Calculated properties

We ran DFT-r2SCAN on Hf2AlN MAX phase (space group P63/mmc) and found that its resistivity from phonons at 300 K (in the basal plane) is 16.78 μΩ cm, its resistivity from phonons at 300 K (along c) is 23.69 μΩ cm, its electron-phonon coupling constant λ is 0.332 and its electrons' mean free path at 300 K is 8.594 nm.
We ran DFT-r2SCAN on Ba2SbNbO6 (space group C2/m) and found that its volume is 15.3 Å³ per atom.
When AlB3N4 (space group P-4m2) (uniaxial strain ∥ [110]: +3%, transverse dimensions constant) is calculated with GFN1-xTB (tight binding), the computed smallest direct gap is 2.162 eV.
We ran DFT-r2SCAN on ZrTiZn2Si4 (space group P4mm) (on the lattice of ZrTiCu2Si4) and found that its phonon-limited resistivity at 300 K is 43.3 μΩ cm.